DFT results

## intermetallic IrCu<sub>2</sub>Al<sub>3</sub> (space group No. 164)
GGA-PBEsol results
K<sub>0</sub>: 167 GPa

## Lu2CoNi3 (space group R-3m)
HSE results
K<sub>0</sub>: 94 GPa

## intermetallic V<sub>2</sub>Ag<sub>3</sub> (space group No. 139)
MACE-MPA-0 (machine-learned potential) results
K<sub>0</sub>: 107 GPa

## Ba<sub>2</sub>GaNbO<sub>6</sub> (barium gallium niobium oxide) (space group No. 225)
GGA-PBEsol results
K<sub>0</sub>: 167 GPa

## BaLaPd<sub>2</sub>As<sub>2</sub> (barium lanthanum palladium arsenide) (space group No. 164)
GGA-PBEsol results
K<sub>0</sub>: 82 GPa

## ordered Mg<sub>0.4</sub>Zn<sub>0.6</sub>O (space group No. 119)
PET-OMat-S+D3(BJ) (machine-learned potential) results
K<sub>0</sub>: 129 GPa

## Ba<sub>3</sub>SnTi<sub>2</sub>O<sub>9</sub> (barium tin titanium oxide) (space group No. 164)
rigid-ion Morse (force field) results
K<sub>0</sub>: 160 GPa

## intermetallic Ta<sub>3</sub>W<sub>2</sub>Mo (space group No. 123)
EAM (force field) results
K<sub>0</sub>: 234 GPa

## NdTaSbO (space group P4/nmm)
SevenNet-l3i5 (machine-learned potential) results
K<sub>0</sub>: 96 GPa

## CaTiPd2 (space group P4/mmm)
GGA-PBEsol results
K<sub>0</sub>: 96 GPa

## AuPd2In (space group P4/mmm)
r²SCAN results
K<sub>0</sub>: 156 GPa

## HgMg<sub>6</sub>S<sub>6</sub>Se (space group No. 160)
PET-OMat-S (machine-learned potential) results
K<sub>0</sub>: 52 GPa

## Ba2TlNbO6 (space group Fm-3m)
GGA-PBEsol results
K<sub>0</sub>: 141 GPa

## intermetallic BaSrPb (space group No. 216)
GGA-PBEsol results
K<sub>0</sub>: 22 GPa

## SrCoGa (space group P4/nmm)
GGA-PBEsol results
K<sub>0</sub>: 35 GPa

## Ga<sub>4</sub>Sb<sub>2</sub>SeSn (space group No. 121)
PET-OMAD-S (machine-learned potential) results
K<sub>0</sub>: 47 GPa

## ordered Ge<sub>2.5</sub>Si<sub>0.5</sub>N<sub>4</sub> (space group No. 216)
GGA-PBEsol results
K<sub>0</sub>: 248 GPa

## BaHN (space group No. 107)
optB88-vdW results
K<sub>0</sub>: 49 GPa

## F<sub>5</sub>SiTe<sub>2</sub> (space group No. 12)
rVV10 results
K<sub>0</sub>: 34 GPa

## PSe<sub>2</sub>Y<sub>3</sub> (space group No. 164)
PET-OMat-S (machine-learned potential) results
K<sub>0</sub>: 75 GPa

## L12 NbZn<sub>3</sub>
PET-OMAD-S (machine-learned potential) results
K<sub>0</sub>: 134 GPa

## ZnHfN2 (space group I41/amd)
LDA results
K<sub>0</sub>: 230 GPa

## KCd2InTeSe3 (space group Cm)
MACE-MPA-0 (machine-learned potential) results
K<sub>0</sub>: 24 GPa

## intermetallic MgAuIn (space group No. 216)
LDA results
K<sub>0</sub>: 81 GPa